Calculated properties

An O atom (bonded to 2 In and 1 Ga; 2.33 Å from the defect) at an O vacancy holding two H (charge +2; as one H on metal and a hydroxyl; the missing O was bonded to 3 In and 1 Zn; nearest metals In at 1.8 Å, Zn at 2.0 Å, In at 2.4 Å, In at 2.6 Å and Ga at 3.5 Å) in amorphous form of InGaZnO₄ was studied in DFT-r2SCAN (remark: such values missed their lab check; a learned potential made the glass; includes a lasting rearrangement of the glass), where its quadrupole coupling C_Q of ¹⁷O equals 6.52 MHz and its field-gradient asymmetry η equals 0.23.